First-principles data

[PET-MAD-S 1.6 (machine-learned potential)] WTeSO9 (space group P3m1): lowest optical phonon at the zone centre (negative if imaginary) = -198.5 cm⁻¹
[PBEsol] AlGaP2 (space group P-4m2): lowest optical phonon at the zone centre (negative if imaginary) = 116.5 cm⁻¹, mean electronic relative permittivity = 9.466
[SevenNet-l3i5 (machine-learned potential)] Ni8CoFe3 (space group Pmmm): lowest optical phonon at the zone centre (negative if imaginary) = 101.0 cm⁻¹
[SevenNet-l3i5 (machine-learned potential)] Sc2GeSiO7 (space group Cm): lowest optical phonon at the zone centre (negative if imaginary) = 89.38 cm⁻¹
[PBE] RbCdF3 (space group Pm-3m), -1.5% biaxial strain in the (110) plane: lowest optical phonon at the zone centre (negative if imaginary) = 51.37 cm⁻¹, mean electronic relative permittivity = 2.394, long-wavelength refractive index (mean over directions) = 1.547
[AM05] 2H-copper gallium oxide (space group P6_3/mmc), under biaxial strain of +1.6% in the (0001) plane: lowest optical phonon at the zone centre (negative if imaginary) = 41.62 cm⁻¹
[PET-MAD-S 1.6 (machine-learned potential)] Ag5V4 (space group I4/mmm): lowest optical phonon at the zone centre (negative if imaginary) = -29.40 cm⁻¹
[LDA] Al2TeSe (space group R3m): lowest optical phonon at the zone centre (negative if imaginary) = 55.63 cm⁻¹
[MACE-MPA-0 (machine-learned potential)] Ag3Al (space group Pm-3m): lowest optical phonon at the zone centre (negative if imaginary) = 81.94 cm⁻¹
[PBE] HgPbSeTe (space group P3m1): lowest optical phonon at the zone centre (negative if imaginary) = 10.97 cm⁻¹
[PBEsol] ZnGeN2 (zinc germanium nitride) (space group R-3m): lowest optical phonon at the zone centre (negative if imaginary) = 93.24 cm⁻¹
[PBEsol] SnPb2O6 (space group C2/m): lowest optical phonon at the zone centre (negative if imaginary) = 79.49 cm⁻¹
[MACE-MPA-0 (machine-learned potential)] VMnSi2 (space group P2_1): lowest optical phonon at the zone centre (negative if imaginary) = 132.6 cm⁻¹
[PBEsol] NaCsTe (space group P4/nmm): lowest optical phonon at the zone centre (negative if imaginary) = 43.43 cm⁻¹, mean electronic relative permittivity = 4.471, long-wavelength refractive index (mean over directions) = 2.115, birefringence (extraordinary less ordinary index) = -0.033
[PBEsol] AlTlSSe (space group R3m), under biaxial strain of +2.25% in the (0001) plane: lowest optical phonon at the zone centre (negative if imaginary) = 45.70 cm⁻¹
[PBEsol] beta-germanium(IV) nitride: lowest optical phonon at the zone centre (negative if imaginary) = 104.9 cm⁻¹, mean electronic relative permittivity = 5.182
[SevenNet-0 (machine-learned potential)] rock salt cerium monoxide, under biaxial strain of -1% in the (111) plane: lowest optical phonon at the zone centre (negative if imaginary) = 255.6 cm⁻¹
[PBE+D3] SbInSe2Te, sheet: lowest optical phonon at the zone centre (negative if imaginary) = 18.36 cm⁻¹
[MACE-MPA-0 (machine-learned potential)] Y2ScAlO6 (space group R-3): lowest optical phonon at the zone centre (negative if imaginary) = 114.7 cm⁻¹
[GFN1-xTB (tight binding)] MoWSe4 (space group P-6m2): lowest optical phonon at the zone centre (negative if imaginary) = 20.21 cm⁻¹
[PBEsol] Ti2CO2 (space group I-4m2), under an applied pressure of 6 GPa: lowest optical phonon at the zone centre (negative if imaginary) = 142.7 cm⁻¹
[PBE+D3(BJ)] BiSbS3 (space group R3m): lowest optical phonon at the zone centre (negative if imaginary) = 49.44 cm⁻¹
[PBEsol] Al2NP (space group R3m), [1-100] axis strained uniaxially by -0.5%: lowest optical phonon at the zone centre (negative if imaginary) = 147.3 cm⁻¹
[SevenNet-0 (machine-learned potential)] GaPtZn2 (space group F-43m): lowest optical phonon at the zone centre (negative if imaginary) = 36.22 cm⁻¹